Calculated properties

According to GGA-PBE, a (1 0 0)-oriented HfSiO surface [P4/nmm] (8.2 Å thick film) (remark: doubtful) has a density of states within about 0.2 eV of the Fermi level of 0.328 states/eV per atom. At the GGA-PBE level, the (100) surface of FeB-type TiSi [Pnma] (6.5 Å film) (remark: doubtful) shows a density of states within about 0.2 eV of the Fermi level of 0.561 states/eV per atom. According to GGA-PBE, a (0 0 1)-oriented MoWC surface [P21/c] (12.2 Å thick film) has a density of states within about 0.2 eV of the Fermi level of 0.607 states/eV per atom. According to optB88-vdW, an atomically thin sheet of CdI2-type CoO2 (2L) has a density of states within about 0.2 eV of the Fermi level of 0.818 states/eV per atom, a spin polarisation near the Fermi level of -67.13 % and a largest spin moment on one atom of 0.698 μB. According to GGA-PBEsol, the (100) surface of CoPtSi2 [Pmn21] (10.3 Å film) has a density of states within about 0.2 eV of the Fermi level of 0.381 states/eV per atom. At the GGA-PBEsol level, a (0 1 0)-oriented TiVO4 surface [Cmmm] (6.5 Å thick film) shows a density of states within about 0.2 eV of the Fermi level of 0.252 states/eV per atom, a spin polarisation near the Fermi level of 98.02 % and a largest spin moment on one atom of 0.723 μB. According to r2SCAN meta-GGA, the (010) surface of Nb2AsP [Imm2] (8.5 Å film) has a density of states within about 0.2 eV of the Fermi level of 0.643 states/eV per atom. According to revPBE, a (1 0 0)-oriented Ag3Pd surface [I4/mmm] (6.2 Å thick film) has a density of states within about 0.2 eV of the Fermi level of 0.299 states/eV per atom. At the r2SCAN meta-GGA level, a (1 0 0)-oriented SnNi3 surface [Pmmn] (4.2 Å thick film) shows a density of states within about 0.2 eV of the Fermi level of 1.417 states/eV per atom. At the DFT-LDA level, an atomically thin sheet of WTaSe4 [C2/m] (2L) shows a density of states within about 0.2 eV of the Fermi level of 0.551 states/eV per atom. At the DFT-LDA level, a (1 0 0)-oriented C54 TiGe2 surface (6.2 Å thick film) shows a density of states within about 0.2 eV of the Fermi level of 0.907 states/eV per atom. At the GGA-PBEsol level, a (11-20)-oriented IrRu surface [P-6m2] (4.1 Å thick film) shows a density of states within about 0.2 eV of the Fermi level of 1.695 states/eV per atom. At the MS2 level, a (11-20)-oriented Al4CoRu surface [R-3m] (8.1 Å thick film) shows a density of states within about 0.2 eV of the Fermi level of 0.603 states/eV per atom. At the GGA-PBEsol level, a (110) slab of NbYBa2O6 (approx. thickness 9 Å, Te instead of the outermost O) (remark: doubtful) shows a density of states within about 0.2 eV of the Fermi level of 0.406 states/eV per atom. At the GGA-PBE level, the (11-20) surface of RuNiGe4 [R-3m] (4.1 Å film) shows a density of states within about 0.2 eV of the Fermi level of 0.461 states/eV per atom. At the DFT-LDA level, a (1 0 0)-oriented NbTaAsP surface [Imm2] (5.0 Å thick film) shows a density of states within about 0.2 eV of the Fermi level of 0.810 states/eV per atom.